First-principles data

| Crystal | Symmetry | Case | experiment | Method | Remark | Result |
|---|---|---|---|---|---|---|
| Sn2SO3 | R-3m | S_Sn^{×} (6-fold site), 24 atoms per supercell, pure elements as reference | - | DFT-r2SCAN | - | formation enthalpy 4.32 eV |
| ScGa3O6 | Cm | V_O^{×} (next to 1 Ga and 2 Sc), 30 atoms per supercell, pure elements as reference | - | DFT-PBEsol | - | formation enthalpy 4.85 eV |
| MgYAg(10-10) surface | P-62m | film thickness 13.1 Å | - | DFT-r2SCAN | - | computed Eg 0.00 eV |
| NaLiAsPN4 | I-4 | neutral Li vacancy, 32-atom cell, from the pure elements | - | SevenNet-0 (machine-learned potential) | - | formation enthalpy 3.23 eV |
| alpha-sodium cobalt oxide(11-20) surface | - | film thickness 8.7 Å | - | DFT-r2SCAN | - | average distance from each atom to its closest neighbor 1.974 Å; slab thickness d between the centres of the outermost atoms 7.825 Å; smallest interatomic separation 1.817 Å |
| TiCrO4(100) surface | Pmn21 | film thickness 8.7 Å | - | WC | - | EA 5.19 eV |
| ordered MoS0.5Se1.5 | P3m1 | S_i^{×}, 24 atoms per supercell | - | GFN1-xTB (tight binding) | doubtful: it relaxed to a cell whose proportions differ from the given one's by over 8% | computed widest band gap in the vicinity of the Fermi level 0.525 eV; computed energy gap between occupied and unoccupied states 0.525 eV |
| cesium hexachloroiridate(111) surface | Fm-3m | film thickness 11.7 Å | - | PET-OMat-S (machine-learned potential) | - | surface energy γ 0.05 J m⁻² |
| In2GaAlN4 | I-4 | neutral N interstitial, 32-atom cell | - | DFT-PBE | - | net magnetic moment of the simulation cell (spin only) 1.074 μB; largest local magnetic moment (spin contribution) 0.226 μB |
| ordered CeP0.5As0.5 | R-3m | - | - | DFT-PBEsol | - | N(E) within ~0.2 eV of EF 2.250 states/eV per atom; average vF 1.055 10⁵ m/s; spin polarisation in the vicinity of the Fermi level 55.82 %; largest local magnetic moment (spin contribution) 0.418 μB |
| scheelite calcium tungsten oxide | - | - | formation enthalpy = -1645.2 kJ/mol (scheelite, 298 K) | DFT-PBE | - | formation enthalpy -2.64 eV per atom |
| TiPdSi2 | P21/m | - | - | DFT-PBEsol | - | a-axis length 4.880 Å; unit-cell parameter b 3.521 Å; cell parameter along the c axis 6.872 Å; calculated density 5.929 g cm⁻³; average distance from each atom to its closest neighbor 2.423 Å; conventional unit cell angle β 93.45 degrees |
| Fe2AsI | P4mm | Sn_As, 25% Sn substitution | - | DFT (LDA) | - | N(E) within ~0.4 eV of EF 0.740 states/eV per atom; spin polarisation in the vicinity of the Fermi level -9.17 %; net magnetic moment of the simulation cell (spin only) 18.16 μB; largest local magnetic moment (spin contribution) 2.198 μB |
| iron diarsenide | - | slab cut parallel to the (100) plane, t ≈ 10 Å, outermost As atoms replaced with Bi | - | DFT-r2SCAN | - | total magnetic moment per atom 0.36 μB per atom |
| MgCuO3(0001) surface | R-3 | film thickness 9.1 Å | - | DFT-PBE | - | surface energy γ 0.67 J m⁻² |
| AlP | I-4m2 | Ge substituting for P, under -0.8% of biaxial strain in the (001) plane, 1 in 27 | - | revPBE+D3(BJ) | doubtful: the moment doesn't fit the electron count, so bands are partly filled on this k-mesh | net magnetic moment of the simulation cell (spin only) 0.501 μB; largest local magnetic moment (spin contribution) 0.201 μB |
| chalcopyrite cadmium germanium arsenide(110) surface | - | film thickness 8.4 Å | - | DFT-PBEsol | - | surface energy γ 0.57 J m⁻² |
| PdPb2(101) surface | I4/mcm | film thickness 4.5 Å | - | PET-MAD-S 1.6 (machine-learned potential) | - | surface energy γ 0.55 J m⁻² |
| LaY2LuO6 | P3m1 | V_O^{×} (next to 3 La, 6 O and 3 Y), 30 atoms per supercell | - | DFT-HSE06 | - | computed widest band gap in the vicinity of the Fermi level 3.151 eV; computed energy gap between occupied and unoccupied states 1.904 eV |
| thortveitite-type yttrium pyrosilicate | - | Y_i^{×}, 33 atoms per supercell, pure elements as reference | - | revPBE | doubtful: it includes the strain energy of another functional's geometry | formation enthalpy 4.25 eV |
| TiNbO4(100) surface | I-4m2 | film thickness 7.8 Å | - | BLYP | doubtful: it includes the strain energy of another functional's geometry | surface energy γ 0.53 J m⁻² |
| CaCd3Ge | P4/nmm | - | - | PET-MAD-S 1.6 (machine-learned potential) | - | bulk modulus B0 49 GPa |
| HfZrTiN3 | P3m1 | neutral Hf vacancy, 24-atom cell | - | DFT-PBEsol | - | average outward displacement of the defect's nearest neighbors 0.088 Å; largest host-atom relaxation distance 0.116 Å |
| ordered Ga0.25Al0.75N(11-20) surface | P3m1 | film thickness 6.3 Å | - | PET-OMAD-S (machine-learned potential) | - | surface energy γ 2.19 J m⁻² |